Compound  System  Functional  Remark  Result
amorphous HfO2 surface bearing 6.7 OH groups per nm²  inhibitor layer of acetic acid (bound by AcOH + OH* → C2H3O2* + H2O), 1.19 nm² surface unit cell  r2SCAN+rVV10  this method missed its lab check on layers' densities and losses; one patch of a glass that a learned potential made  areal density at saturation (limit: no sites left, or further molecules bound more than 1.0 eV less strongly than the first) 6.7 molecules per nm²
amorphous InGaZnO4  O atom (bonded to 2 In and 2 Zn; 3.10 Å from the defect) at interstitial H (charge -1; as H on metal; nearest metals Zn at 1.6 Å, Zn at 1.7 Å, Zn at 3.0 Å, Ga at 3.1 Å and Zn at 3.2 Å)  DFT (r2SCAN)  such values missed their lab check; a learned potential made the glass; usually not the lowest form at this charge  C_Q (e²qQ/h) of ¹⁷O -3.07 MHz; quadrupolar asymmetry 0.04
H-covered Si(100)-(2×1) at 1 ML (one H per dimer atom)  reaction Si-H* + Ru(EtCp)(dmpd) → Si-Ru(EtCp)* + Hdmpd (ligand exchange on a hydrogen-ended surface; dmpd = 2,4-dimethylpentadienyl), surface cell area 1.18 nm²  RPBE//r2SCAN+rVV10  not checked against measurements  E_ads before reaction (negative = bound) 0.36 eV; reaction energy from separated reactants to separated products 0.78 eV; E(separated products, best site found) − E(separated reactants) 0.90 eV; E_rxn with the gaseous product still adsorbed, relative to the separated reactants 1.03 eV; energy needed to release the adsorbed product into the gas phase -0.25 eV
gaseous GeF4(OMe2)⁻  doublet, in loosely held pieces, anion of: (dimethyl ether)tetrafluorogermanium  ωB97X-D3(BJ)  -  zero point energy (ZPE) 2.417 eV
Ta((CH3)3CN)(HN(CH3)2)(N(CH3)2)(NH2) adsorbed on N-terminated ε-TaN(10-11)  -  rev-vdW-DF2  -  shortest Ta-N distance (adsorbate Ta, surface N) 2.29 Å; minimum Ta(ads)-Ta(surf) bond distance 2.84 Å; shortest N-Ta distance (adsorbate N, surface Ta) 2.05 Å; d_C–C of the adsorbed species 1.54 Å; longest Ta-N bond length in the adsorbate 2.37 Å; longest C-N bond length in the adsorbate 1.50 Å
4H-SiC(0001), with one OH on each top Si atom  tetrakis(dimethylamido)hafnium adsorbed, 0.98 nm² cell  transition-state theory on r2SCAN+rVV10  not checked against measurements; on the hexagonally stacked one of this polytype's two terraces  log10 of the molecular desorption rate constant in s⁻¹ at 150 °C 12.4
EtNH2 adsorbed on α-cristobalite SiO2(101) with 4.9 single silanols per nm²  coverage 0.61 per nm², intact  r2SCAN+rVV10  this method missed its lab check  E_slab+ads − E_slab − E_ads,free -0.92 eV
reactant complex of the gas-phase abstraction Ru(PhEt)(chd) + CH3 → Ru(cyclo[CH2CHCHCHCHCH])(PhEt) + CH4  doublet; PhEt: ethylbenzene, chd: 1,3-cyclohexadiene  ωB97M-V//ωB97X-D3(BJ)  not checked against measurements  H(298 K) − ΣH(free reactants, 298 K) -5.0 kJ mol⁻¹